{"formula": "amorphous SiO2 surface bearing 4.1 OH groups per nm²", "case": "reaction O-H* + AlMe3 → O-AlMe2* + CH4 (AlMe3 = trimethylaluminium), 1.45 nm² surface unit cell", "xc": "optB88-vdW//r2SCAN+rVV10", "remark": "r2SCAN+rVV10 missed its lab check on barriers; one patch of a glass that a learned potential made; the slab has a lower form", "energy barrier with respect to the adsorbed state [eV]": 0.15, "ΔETS (vs. separated reactants) [eV]": -0.94}